Computed values

InScPI in #187 / rev-vdW-DF2 / density: 4.267 g/cm³ / mean distance to the nearest neighbour: 2.683 Å / lattice constant a: 3.927 Å / lattice constant c: 18.51 Å / mean distance from the P site to its 4 nearest neighbours: 2.464 Å
V$_2$MoO$_8$, isolated sheet, +0.5% uniaxial strain along the shortest lattice vector / DFT (PBE) / electron effective mass: 0.93 m_e
SnWS$_4$ in #10 / r2SCAN+rVV10 / density of states within about 0.2 eV of the Fermi level: 0.275 states/eV per atom
Si$_8$C$_5$Ge$_3$ in #6, at a pressure of 5 GPa / DFT (r2SCAN) / density of states within about 0.4 eV of the Fermi level: 0.167 states/eV per atom
Mg5ZnSe6 in P4/mmm / DFT (r2SCAN) (remark: without LO-TO splitting) / highest zone-center phonon: 281 cm-1
LaNi2GaSi in I4mm / DFT (PBEsol) / volume: 16.6 Å³/atom
AgCu$_5$Sn$_2$ in #6, +0.8% uniaxial strain parallel to [001] / DFT (LDA) / density of states within about 0.2 eV of the Fermi level: 0.259 states/eV per atom / energy relative to the unstrained cell: 0.193 meV/atom / uniaxial stress, positive in tension: 0.579 GPa
beta-gallium(III) nitride / DFT (PBEsol) / mean electronic relative permittivity: 5.937 [experimental value: electronic permittivity 5.35 (zinc blende, single crystal, 300 K)]
Ge4SeS3 in Pm / rev-vdW-DF2 / formation energy: -0.36 eV/atom
Cu$_2$GaAlO$_4$ in #58, -4.5% equibiaxial strain in (001) / DFT (PBEsol) / longest distance from Ga to its first shell of neighbours: 1.965 Å / strain normal to the (001) plane: 3.872 %
HoCr$_4$Al$_8$ in #139 / DFT (PBE) / volume: 15.4 Å³/atom
elemental mercury in #191, -1.6% uniaxial strain parallel to [0001] / DFT (r2SCAN) / energy relative to the unstrained cell: 0.709 meV/atom / uniaxial stress, positive in tension: -0.420 GPa / mean Fermi velocity: 10.89 10⁵ m/s
dicobalt silicide in #225, antiferromagnetic order between adjacent (110) planes / DFT (LDA) / largest spin moment on one atom: 0.000 μB
Ga$_5$Sc$_3$N$_8$ in #156 / r2SCAN+SOC / hole mass (harmonic mean over directions): 0.696 m_e
Ga$_3$P$_2$Sb in #10 / DFT (PBEsol) / density of states within about 0.4 eV of the Fermi level: 0.465 states/eV per atom
TlCuO in #95 / DFT (PBEsol) / volume: 20.0 Å³/atom
SbBP2 in P-3m1, on the lattice of AlBP2 / revTPSS / density of states within about 0.2 eV of the Fermi level: 0.307 states/eV per atom
Ge$_2$SSe$_3$ in #5, +1.6% uniaxial strain parallel to [001] / DFT (PBE) / energy relative to the unstrained cell: 0.466 meV/atom / uniaxial stress, positive in tension: 0.328 GPa
lanthanum hexaboride in #221, shear strain of +4.5% between the [110] and [001] directions / DFT (PBE) / density of states within about 0.2 eV of the Fermi level: 0.140 states/eV per atom / energy relative to the unstrained cell: 5.997 meV/atom / shear stress: 4.067 GPa
LiCoOSe in #160, at a pressure of 6 GPa / DFT (PBEsol) (remark: without LO-TO splitting) / highest zone-center phonon: 435 cm-1
RuNi2Ge in Fm-3m / LAK / density of states within about 0.2 eV of the Fermi level: 1.044 states/eV per atom / mean Fermi velocity: 1.933 10⁵ m/s
CdZnSeS in #25, -3% equibiaxial strain in (001) / PBE+D4 / energy relative to the unstrained cell: 8.381 meV/atom / mean in-plane stress, positive in tension: -1.919 GPa
Ga4Sb3As in P-43m / DFT (PBEsol) (remark: doubtful: it includes the strain energy of another functional's geometry) / formation energy: -0.15 eV/atom
Fe4S3Te in P4mm, +1% biaxial strain in the (001) plane / PBE+D3(BJ) / magnetic moment: 0.01 μB/atom
Al3GaO6 in R32, R32 order with 46% unlike pairs / DFT (PBEsol) (remark: doubtful: it includes the strain energy of another functional's geometry) / energy relative to the R3 order: 0.588 meV/atom
MgLi$_2$ in #227, +2% biaxial (001) strain at constant perpendicular cell length / DFT (LDA) (remark: without LO-TO splitting) / highest zone-center phonon: 525 cm-1
CoNi$_3$Si$_4$ in #6, at a pressure of 8 GPa / WC / density of states within about 0.2 eV of the Fermi level: 0.285 states/eV per atom
Y$_2$Zr$_3$Al$_3$ in #38, +1% equibiaxial strain in (010) / DFT (PBE) / volume: 22.7 Å³/atom
HfNbCN in #160, uniaxial ε_[1$\bar{1}$00] = +3%, ε$_⊥$ = 0 / DFT (r2SCAN) / mean distance to the nearest neighbour: 2.251 Å / shortest distance from N to its first shell of neighbours: 2.278 Å / longest distance from N to its first shell of neighbours: 2.347 Å
Al$_3$P$_2$As in #44, +2.4% biaxial (001) strain at constant perpendicular cell length / DFT (PBE) / calculated band gap: 1.52 eV
Na$_4$BrCl$_3$ in #221, +1.5% equibiaxial strain in (001) / HSE06@PBE / calculated smallest direct gap: 6.034 eV
K2MnCoF6 in P4/mmm, +2.4% uniaxial strain along [100] / DFT (LDA) (remark: not the ground state) / magnetic moment: 0.77 μB/atom